| Formula | Symmetry | Case | Theory | Result |
|---|---|---|---|---|
| P2Se3 | P21/c | sheet, 3 layers | DFT-LDA | VBM depth below vacuum 5.18 eV |
| Y2La | P-6m2 | (11-20) surface plane, 7.2 Å film | GGA-PBEsol | average nearest-neighbor distance ⟨dNN⟩ 3.429 Å; separation of the film's two opposite outermost atomic planes 5.563 Å; minimum distance between any two atoms 3.355 Å |